Simulation summary

PBEsol ΔSCF on r2SCAN+rVV10 geometries gives an Al atom (in C9H23Al2O2; bonded to 2 O and C, and to O of the surface) of the adsorbed product of the step O-SiMe3* + [AlMe2(OiPr)]2 → O-Al2Me3(OiPr)2* + SiMe4 (earlier: SiMe3(NMe2) binds at O-H and loses NMe2 as HNMe2) on hydroxylated α-cristobalite SiO$_{2}$(101) (single silanols, 4.9 OH/nm²) (coverage 0.61 × 10¹⁴ cm⁻²) (remark: its lab check passed, but had no case like this; its calibration, in a metal, may not carry over; the product may have lower forms) an Al 2p3/2 core ionization energy (relative to the vacuum level of the surface with no adsorbate, calibrated using one experimental peak) of 79.34 eV.
PBEsol on HSE06 geometries predicts that N on the Al site (N$_{Al}$) in w-AlN (charge -3, spin 1/2, about C1 symmetry, nucleus: Al with 4 N at 1.83 to 1.90 Å, 3.64 Å from the atom with the most spin) has a ²⁷Al quadrupolar coupling constant of -3.80 MHz and a net spin within the atom's Voronoi cell of 0.003 electrons.
RPBE on rescaled r2SCAN geometries gives F at a vacancy trap on the Ru sublattice of cubic AlRu [Pm-3m] (F neighbouring 2 Al and 2 Ru, vacancy creation included, F from HF precursor giving off H$_{2}$, Ru removed to its elemental phase) (remark: not checked against measurements) a heat of solution without zero-point correction of 2.73 eV and an E$_{sol}$ incl. r2SCAN ZPE of 2.66 eV.
harmonic transition-state theory on RPBE//rev-vdW-DF2 gives the reaction Cu(hfac)2* → Cu(CF3C(O)CC(CF3)O)(hfac)* + H* on Cu(111) (hfac: hexafluoroacetylacetonate) (remark: the barrier may be too low, as DFT didn't follow the whole path; the reactant is unbound in this method, so this means little) a log10 of the forward rate constant in s⁻¹ at 200 °C of -2.8, a log10 of the forward rate constant in s⁻¹ at 300 °C of -0.1 and a log10 of the forward rate constant in s⁻¹ at 400 °C of 1.8.
r2SCAN+rVV10 gives the reaction [C4H11N]* + HfCl4 → [C4H11N]·HfCl4* at a full inhibitor layer of butylamine (bound by BuNH2 → C4H11N*; 1.7 per nm²) on a-Si$_{3}$N$_{4}$ surface bearing 4.3 NH$_{2}$ groups and 4.3 NH groups per nm² (in-plane cell area 1.16 nm²) (remark: not checked against measurements; its edge-sharing tetrahedra may be unusually reactive; one patch of a glass that a learned potential made; the reference layer relaxed to a lower form; the slab has a lower form) a ΔE$_{rxn}$ (separated reactants → adsorbed products) of -1.54 eV.
r2SCAN+rVV10 predicts that the reaction In* + 3 F* + 3 CH3OH(g) → In vacancy + In(OCH3)3(g) + 3 HF(g) at a top In atom (originally bonded to 3 O and 3 F) on fluorinated bixbyite In2O3(111), with 3.4 F per nm² (1.78 nm² cell) (remark: this method missed its lab check on which materials etch) has an overall reaction energy per removed atom of 7.71 eV.
r2SCAN + Boltzmann transport with a constant mean free path predicts that rock-salt AgF (r2SCAN-optimized geometry) (remark: not checked against measurements; its Fermi surface is small, so slight doping could change this greatly; it has a gap, or nearly one, in some functional, so may be no metal; the lattice has imaginary phonons at 295 K in one or more functionals) has a Δρ$_{⊥}$/ρ$_{0}$ (orbital, averaged over three axes, Bλ = 100 T·nm) of 2.2 %, a Δρ$_{⊥}$/ρ$_{0}$ (orbital, averaged over three axes, Bλ = 1000 T·nm) of 81 %, a longitudinal orbital MR ratio [ρ(B) − ρ(0)]/ρ(0) at Bℓ = 100 T nm, three-axis mean of 0.12 % and a longitudinal orbital MR ratio [ρ(B) − ρ(0)]/ρ(0) at Bℓ = 1000 T nm, three-axis mean of 1.3 %.
ωB97M-V//ωB97X-D3(BJ) predicts that gaseous SbH2(tBu) (name: (tert-butyl)dihydridoantimony) (remark: not checked against measurements) has a vertical ionization energy of 8.66 eV and an IE_ad of 8.18 eV.
r2SCAN+rVV10 gives restructured a-InGaZnO$_{4}$ with OH groups after adsorption of 1.7 HCl molecules per nm² (1.16 nm² slab cell) (remark: a rebuilt layer, which a real surface needn't reach; from a provisional projection; one patch of a glass that a learned potential made) a mean ICOHP of the intact back bonds to Ga, Zn before the modification (surface O bonded to 1 H of the added atoms) of -5.41 eV and a mean ICOHP of the intact back bonds to Ga, Zn after the modification (surface O bonded to 1 H of the added atoms) of -3.79 eV.
r2SCAN gives an ordered alloy with Se on 1 of 16 Si sites in Si [Fd-3m] (neutral Si15Se cell of symmetry F-43m, in tension along [111], other stresses relaxed) an E$_{strain}$ at tensile strain ε = 1% of 0.7 meV atom⁻¹, an E$_{strain}$ at tensile strain ε = 2.5% of 4.6 meV atom⁻¹, an E$_{strain}$ at tensile strain ε = 3.1% of 7.2 meV atom⁻¹, an E$_{strain}$ at tensile strain ε = 3.8% of 10.5 meV atom⁻¹ and an E$_{strain}$ at tensile strain ε = 4.1% of 12.3 meV atom⁻¹.
r2SCAN predicts that Ca-doped, O-deficient tetragonal HfO$_{2}$ (P42/nmc) with Ca on 3.12% of cation sites and compensating vacancies on 1.56% of O sites (coherent with the (111) plane of the polar phase at -2% biaxial strain, in its own most stable orientation, one SQS supercell (Hf$_{31}$CaO$_{63}$)) (remark: not checked against measurements; the tetragonal cell is distorted, and is tetragonal only on average) has an average high-frequency dielectric constant ε$_{∞}$ of 4.54.
scalar-relativistic r2SCAN gives a neutral Ti atom interacting with a neutral Cs atom in vacuum (in the lowest electronic state located) a HOMO energy at 0.7 Å of -2.50 eV, a HOMO energy at 0.8 Å of -3.51 eV, a HOMO energy at 0.9 Å of -3.58 eV, a HOMO energy at 1 Å of -3.86 eV, a HOMO energy at 1.1 Å of -3.74 eV and a HOMO energy at 1.2 Å of -3.60 eV.
optB88-vdW//rev-vdW-DF2 gives CH$_{2}$C(CH$_{2}$)O* → CH$_{2}$C(CH)O* + H* on Ru(10-15) (remark: the same calculation in rev-vdW-DF2 missed its lab check) an E$_{a}$ from the adsorbed reactant of 0.75 eV.
scalar-relativistic r2SCAN predicts that an isolated pair of neutral Si and Fe atoms (lowest electronic state found, classical scattering by the repulsive part of the potential, Si striking Fe at rest, by laboratory energy) (remark: not checked against measurements) has a nuclear stopping cross-section S$_{n}$(E) at E = 150 eV of 192 eV Å², a nuclear stopping cross-section S$_{n}$(E) at E = 451 eV of 350 eV Å², a nuclear stopping cross-section S$_{n}$(E) at E = 1503 eV of 562 eV Å² and a nuclear stopping cross-section S$_{n}$(E) at E = 4509 eV of 770 eV Å².
r2SCAN gives an Os dopant on a Hf site (Os$_{Hf}$) in monoclinic HfO$_{2}$ [P2$_{1}$/c] (net spin moment: 1 μB for charge -1, 0 μB for charge -2) (remark: such values missed their lab check) a relaxation energy in charge state -1, from the equilibrium geometry of charge state -2 of 1.09 eV, a S$_{HR}$ in charge state -1, from the geometry of charge state -2 of 39, a ħω_eff, charge state q = -1, along the -1/-2 configuration coordinate of 22 meV, a relaxation energy in charge state -2, from the equilibrium geometry of charge state -1 of 0.93 eV, a S$_{HR}$ in charge state -2, from the geometry of charge state -1 of 37 and a ħω_eff, charge state q = -2, along the -1/-2 configuration coordinate of 19 meV.
scalar-relativistic r2SCAN gives a neutral Li atom interacting with a neutral Ti atom in vacuum (lowest electronic state found, relative to the separated-atom limit) (remark: not checked against measurements; r2SCAN's free Ti atom has a configuration that isn't the lowest in CCSD(T)) a two-body interaction energy at 1.1 Å separation of 12.36 eV, a two-body interaction energy at 1.2 Å separation of 8.081 eV, a two-body interaction energy at 1.3 Å separation of 5.449 eV, a two-body interaction energy at 1.4 Å separation of 3.801 eV, a two-body interaction energy at 1.5 Å separation of 2.717 eV and a two-body interaction energy at 1.6 Å separation of 1.936 eV.